DFT results

Calculations on an ordered In0.5Ga0.5P(11-20) slab in P3m1 (4.0 Å thick film) with vdW-DF-cx yield a valence band maximum below the vacuum level of 5.5 eV.
With DFT-HSE06, we obtain for a Br-for-Te substitution (Br_Te) in Hf2Te3 in R-3 (on 1 of 18 sublattice sites) a density of states within about 0.4 eV of the Fermi energy of 0.362 states/eV per atom.
With DFT-r2SCAN, we obtain for a Hf3InTi(001) slab in Cmcm (4.4 Å thick film) an average nearest-neighbour interatomic distance of 2.873 Å, a vertical distance between the film's topmost and bottommost nuclei of 2.439 Å and a shortest interatomic distance of 2.661 Å.
Calculations on an AcCsS2(11-20) slab in R3m (8.8 Å thick film) with DFT-HSE06 yield a calculated smallest valence-to-conduction band gap at the same k-point of 3.272 eV.
Calculations on Cd3Pb4SeTe6 in C2/m with DFT-r2SCAN (remark: doubtful: it includes the strain energy of another functional's geometry) yield a formation energy per atom of -0.5 eV per atom.
Calculations on Sr2YScAg2S2Se4 in C2/m with DFT-PBEsol yield an electron effective mass m* of 0.75 m₀.
Calculations on As3Ga4N in Pm-3m with DFT-HSE06 yield a density of states within about 0.4 eV of the Fermi energy of 0.377 states/eV per atom.
Calculations on a 2D sheet of ZnIn2Se4 (zinc indium selenide) in P3m1 (1L) with rVV10 yield a formation energy per atom of -0.4 eV per atom.
Calculations on a H4N2Sr(110) slab in I4_1/amd (7.7 Å thick film) with DFT (LDA) yield a calculated smallest valence-to-conduction band gap at the same k-point of 2.524 eV.
With DFT-r2SCAN, we obtain for the (101) surface of Sr5AgZn4 in P4/mmm (7.5 Å film) a surface energy of 0.7 J m⁻².
With SevenNet-l3i5 (machine-learned potential), we obtain for Cu3InO2 in Cmce a formation energy per atom of -0.5 eV per atom.
With r²SCAN+rVV10, we obtain for a CoRu3Sc4(100) slab in I4/mmm (6.7 Å thick film) an electron work function of 4.2 eV.
With MACE-MPA-0 (machine-learned potential), we obtain for a Pd11V(010) slab in Cmmm (5.8 Å thick film) a surface energy of 1.5 J m⁻².
Calculations on a neutral Ti-on-Bi antisite defect (Ti_Bi) in BiTi7 in I4/mmm (32-atom supercell, Bi-rich conditions) with PET-OMAD-S (machine-learned potential) yield a formation enthalpy of 1.0 eV.
With WC, we obtain for an AgSn5(010) slab in Cmmm (22.0 Å thick film) (remark: doubtful) a density of states within about 0.2 eV of the Fermi energy of 0.452 states/eV per atom.
Calculations on a neutral vacant Ge site (Va_Ge) (site 2 of 3) in Ge5Si7 in P2 (supercell size: 48 atoms) with r²SCAN+rVV10 yield a calculated largest eigenvalue gap in the neighborhood of the Fermi level of 0.226 eV and a calculated HOMO-LUMO gap of 0.000 eV.
With r²SCAN+D3(BJ), we obtain for a neutral vacant In site (Va_In) (13-fold site) in Ag4CuIn in Cm (supercell size: 36 atoms) a density of states within about 0.4 eV of the Fermi energy of 0.273 states/eV per atom.
With rev-vdW-DF2, we obtain for Li2CdSiSe4 in I-42m a formation energy per atom of -0.8 eV per atom.
With DFT-r2SCAN, we obtain for a Se-for-Br substitution (Se_Br) in Ba2BrH3 in P-3m1 (on 1 of 9 sublattice sites) a cell parameter a of 4.456 Å, a lattice parameter c of 7.625 Å, a doped-site bond distance d_avg, averaged over the 14 nearest neighbours of 3.592 Å and a relative change in mean atomic volume of -0.015 %.
Calculations on AgInSeSO8 in Cm with DFT-r2SCAN (remark: doubtful: two programs disagree under PBEsol) yield a Voigt-Reuss-Hill Poisson ratio ν_VRH of 0.290.
With r²SCAN+SOC, we obtain for ordered Sr0.5Ca0.5PtAl3 in Amm2 a mean atomic volume of 20 Å^3/atom.
With SCAN+rVV10, we obtain for a Pd-for-Cu substitution (Pd_Cu) in CuMgSb in Pnma (on 1 of 8 sublattice sites) a density of states within about 0.4 eV of the Fermi energy of 0.169 states/eV per atom.
Calculations on a CoFeNi2(10-10) slab in P-3m1 (4.3 Å thick film) with HISS yield a calculated E_gap of 0.0 eV.
Calculations on AuNb2 in Fmmm with HSE12 yield a θ_D from the mean sound velocity of 220.9 K.